| compound | system | theory | remark | mean bond length in cation layer 1 (counted from the polarization's positive face) [Å] | mean bond length in cation layer 2 (counted from the polarization's positive face) [Å] | mean bond length in cation layer 3 (counted from the polarization's positive face) [Å] | mean bond length in cation layer 4 (counted from the polarization's positive face) [Å] | mean bond length in cation layer 5 (counted from the polarization's positive face) [Å] | mean bond length in cation layer 6 (counted from the polarization's positive face) [Å] |
|---|---|---|---|---|---|---|---|---|---|
| Pca2_1 Hf0.5Zr0.5O2 (011) slab in vacuum (8 cation layers) | [001] polar axis, Hf and Zr on alternating atomic planes, pristine surfaces | r2SCAN+rVV10 | not checked against measurements; it may have no barrier to the lower form; only metastable | 2.075 | 2.142 | 2.118 | 2.115 | 2.120 | 2.131 |